hydroxylated (101) face of α-cristobalite SiO2 with 4.9 OH nm⁻² present as single silanols, band of the C-N stretch of N bonded to C and Mo (mixed with the rock of CH3 bonded to C; skeletal bend at C bonded to three C and N; the lower in wavenumber of 2 such; one mode per cell) at the reacting site after the step O-H* + Mo(NtBu)2(NMe2)2 → O-Mo(NtBu)2(NMe2)* + HNMe2, 1.6 nm² per periodic cell | r2SCAN+rVV10 (remark: not checked against measurements; the product may have lower forms) | infrared intensity (per cell, field normal to the surface): 0.5 km/mol